DFT results

## TiRh<sub>8</sub>Cu<sub>3</sub>Sn<sub>4</sub> (space group Pm-3m, no. 221)
r2SCAN results
ΔH<sub>f</sub>: -0.5 eV/atom

## SiC (space group R-3m, no. 166)
r2SCAN+rVV10 with independent particles and HSE06's gap results
independent-particle electronic dielectric constant: 6.95
difference in optical absorption threshold between polarizations: 0.66 eV
theoretical maximum solar cell efficiency for a film 500 nm thick: 16.2 %
optical absorption coefficient α at 589 nm: 0.92 per μm
measured: SiC (α): electronic permittivity 6.7 (from n squared)

## LiSbTe2 (space group R-3m)
r2SCAN results
ε<sub>∞</sub>: 17.23

## BaFe<sub>2</sub>As<sub>2</sub> (space group I4/mmm, no. 139)
r2SCAN results
magnetization M: 0.0 μ_B/atom

## LiInGeS<sub>4</sub> (space group Pc, no. 7)
r2SCAN+rVV10 results
ΔH<sub>f</sub>: -0.8 eV/atom

## anti-Ruddlesden-Popper Na<sub>4</sub>OI<sub>2</sub>
r2SCAN results
remark: without LO-TO splitting
highest-frequency Γ mode without LO–TO splitting: 381 cm-1

## CuSiPS (space group Pmn2<sub>1</sub>, no. 31)
r2SCAN results
calculated band gap: 0.5 eV

## KPt<sub>5</sub>(CN)<sub>11</sub> (space group P1, no. 1)
HSE06, on the structure from r2SCAN, of the electrons alone, at long wavelengths results
optical birefringence from the HSE06 hybrid functional: 0.486
n (HSE06): 1.776